First-principles data

r2SCAN run on RuRhInSb4 (P21/c) finished: calculated Eg = 0.15 eV
DD-r2SCANH with spin-orbit coupling run on BiGaO3 (R-3) finished: calculated Eg = 5.09 eV